DFT results

H2VSeO5 (No. 2)
functional: PBEsol+DMFT
largest long-lived d-shell local moment in the paramagnetic state: 1.039 μ_B
largest instantaneous d-shell magnetic moment: 1.603 μ_B

Fe-Co-Ga compound FeCoGa (No. 107), (100) slab, 4.3 Å film
functional: PBEsol+DMFT
largest long-lived d-shell local moment in the paramagnetic state: 2.608 μ_B
largest instantaneous d-shell magnetic moment: 2.789 μ_B

ilmenite NiTiO3 (R-3), N substituting for O, 1 in 24
functional: PBEsol+DMFT
remark: not the ground state
largest long-lived d-shell local moment in the paramagnetic state: 1.845 μ_B
largest instantaneous d-shell magnetic moment: 1.891 μ_B

Zr-Ti-Ga compound Zr2TiGa2 (No. 127)
functional: PBEsol+DMFT
largest long-lived d-shell local moment in the paramagnetic state: 0.648 μ_B
largest instantaneous d-shell magnetic moment: 1.705 μ_B
quasi-particle mass in units of the bare band mass: 1.341

IrNi6Cu5 (Immm)
functional: PBEsol+DMFT
largest long-lived d-shell local moment in the paramagnetic state: 0.238 μ_B
largest instantaneous d-shell magnetic moment: 1.018 μ_B
quasi-particle mass in units of the bare band mass: 1.737

manganese tin fluoride MnSnF6 (No. 2)
functional: PBEsol+DMFT
largest long-lived d-shell local moment in the paramagnetic state: 4.917 μ_B
largest instantaneous d-shell magnetic moment: 4.926 μ_B

Mn2IrGa (P4/mmm)
functional: PBEsol+DMFT
remark: not the ground state
largest long-lived d-shell local moment in the paramagnetic state: 2.931 μ_B
largest instantaneous d-shell magnetic moment: 3.238 μ_B

lanthanum cobalt nitride LaCoN3 (No. 12)
functional: PBEsol+DMFT
largest long-lived d-shell local moment in the paramagnetic state: 0.132 μ_B
largest instantaneous d-shell magnetic moment: 1.373 μ_B

Ti-Cu-Al compound TiCuAl (No. 38), lithium-on-copper substitution (site 2 of 3), 1 in 12
functional: PBEsol+DMFT
largest long-lived d-shell local moment in the paramagnetic state: 0.660 μ_B
largest instantaneous d-shell magnetic moment: 1.754 μ_B

V4AlS8 (F-43m)
functional: PBEsol+DMFT
remark: doubtful: the result may owe much to the strain of another method's geometry
largest long-lived d-shell local moment in the paramagnetic state: 0.680 μ_B
largest instantaneous d-shell magnetic moment: 1.924 μ_B

Y6Sb2As3Te (No. 2), molybdenum-on-antimony substitution, 1 in 6
functional: PBEsol+DMFT
largest long-lived d-shell local moment in the paramagnetic state: 1.070 μ_B
largest instantaneous d-shell magnetic moment: 2.071 μ_B

NiSe2O5 (No. 15), neutral missing oxygen atom (site 1 of 3), 32-atom cell
functional: PBEsol+DMFT
largest long-lived d-shell local moment in the paramagnetic state: 1.891 μ_B
largest instantaneous d-shell magnetic moment: 1.923 μ_B

Fe3Si (Fm-3m), Ti substituting for Si, 1 in 8
functional: PBEsol+DMFT
largest long-lived d-shell local moment in the paramagnetic state: 2.374 μ_B
largest instantaneous d-shell magnetic moment: 2.628 μ_B

titanium vanadium oxide TiV3O8 (No. 6), neutral missing vanadium atom (site 1 of 3), 24-atom cell
functional: PBEsol+DMFT
largest long-lived d-shell local moment in the paramagnetic state: 0.379 μ_B
largest instantaneous d-shell magnetic moment: 1.507 μ_B

Rh5Ni4 (I4/mmm), (001) surface, 7.3 Å film
functional: PBEsol+DMFT
largest long-lived d-shell local moment in the paramagnetic state: 0.441 μ_B
largest instantaneous d-shell magnetic moment: 1.319 μ_B
quasi-particle mass in units of the bare band mass: 1.718

Mg-V-Rh compound Mg3VRh4 (No. 123)
functional: PBEsol+DMFT
largest long-lived d-shell local moment in the paramagnetic state: 0.550 μ_B
largest instantaneous d-shell magnetic moment: 1.927 μ_B

Zr-V-Al compound Zr2VAl3 (No. 166), neutral zirconium-on-vanadium antisite, 24-atom cell
functional: PBEsol+DMFT
largest long-lived d-shell local moment in the paramagnetic state: 0.723 μ_B
largest instantaneous d-shell magnetic moment: 2.061 μ_B

ScPdGe (P31m), As substituting for Ge (next to 6 Pd and 3 Sc), 1 in 9
functional: PBEsol+DMFT
largest long-lived d-shell local moment in the paramagnetic state: 0.031 μ_B
largest instantaneous d-shell magnetic moment: 0.773 μ_B

palladium copper oxide PdCuO2 (No. 166)
functional: PBEsol+DMFT
largest long-lived d-shell local moment in the paramagnetic state: 0.616 μ_B
largest instantaneous d-shell magnetic moment: 1.076 μ_B
quasi-particle mass in units of the bare band mass: 2.153

sodium strontium ruthenium oxide NaSr2RuO6 (No. 14)
functional: PBEsol+DMFT
largest long-lived d-shell local moment in the paramagnetic state: 0.588 μ_B
largest instantaneous d-shell magnetic moment: 1.764 μ_B

NiTe2V2O10 (No. 2), neutral missing oxygen atom (next to 1 Te and 2 V), 30-atom cell
functional: PBEsol+DMFT
largest long-lived d-shell local moment in the paramagnetic state: 1.797 μ_B
largest instantaneous d-shell magnetic moment: 1.862 μ_B

CsFe2S3 (C2/m), neutral Cs vacancy, 24-atom cell
functional: PBEsol+DMFT
largest long-lived d-shell local moment in the paramagnetic state: 0.955 μ_B
largest instantaneous d-shell magnetic moment: 2.076 μ_B

MnPt4PdAs (P4/mmm), Mo substituting for Mn, 1 in 4
functional: PBEsol+DMFT
largest long-lived d-shell local moment in the paramagnetic state: 4.179 μ_B
largest instantaneous d-shell magnetic moment: 4.250 μ_B

VTi2CN2 (No. 139), (001) slab, 12.7 Å film
functional: PBEsol+DMFT
largest long-lived d-shell local moment in the paramagnetic state: 0.352 μ_B
largest instantaneous d-shell magnetic moment: 1.803 μ_B
quasi-particle mass in units of the bare band mass: 1.332

VPt14Ni (P4/mmm), neutral Pt vacancy (site 2 of 5), 32-atom cell
functional: PBEsol+DMFT
largest long-lived d-shell local moment in the paramagnetic state: 0.545 μ_B
largest instantaneous d-shell magnetic moment: 1.948 μ_B

tistarite (Ti2O3), lithium-on-titanium substitution, 1 in 16
functional: PBEsol+DMFT
largest long-lived d-shell local moment in the paramagnetic state: 0.513 μ_B
largest instantaneous d-shell magnetic moment: 1.419 μ_B

barium iron lead oxide Ba4Fe3PbO12 (No. 229), strontium-on-barium substitution, 1 in 8
functional: PBEsol+DMFT
largest long-lived d-shell local moment in the paramagnetic state: 3.795 μ_B
largest instantaneous d-shell magnetic moment: 3.951 μ_B

NiSeO4 (No. 63), niobium-on-selenium substitution, 1 in 6
functional: PBEsol+DMFT
largest long-lived d-shell local moment in the paramagnetic state: 1.855 μ_B
largest instantaneous d-shell magnetic moment: 1.897 μ_B

Ti-Mo-Bi compound Ti4MoBi (No. 12), (100) slab, 14.3 Å film
functional: PBEsol+DMFT
largest long-lived d-shell local moment in the paramagnetic state: 0.525 μ_B
largest instantaneous d-shell magnetic moment: 1.747 μ_B
quasi-particle mass in units of the bare band mass: 1.312

C11b AlCr2 (No. 139), rhenium-on-chromium substitution, 1 in 18
functional: PBEsol+DMFT
largest long-lived d-shell local moment in the paramagnetic state: 0.294 μ_B
largest instantaneous d-shell magnetic moment: 1.961 μ_B

Ni-Cu-Al compound Ni3Cu3Al2 (No. 156)
functional: PBEsol+DMFT
largest long-lived d-shell local moment in the paramagnetic state: 0.324 μ_B
largest instantaneous d-shell magnetic moment: 1.027 μ_B

chromium platinum arsenide CrPt5As (No. 123), neutral missing platinum atom (12-fold site), 28-atom cell
functional: PBEsol+DMFT
largest long-lived d-shell local moment in the paramagnetic state: 3.583 μ_B
largest instantaneous d-shell magnetic moment: 3.806 μ_B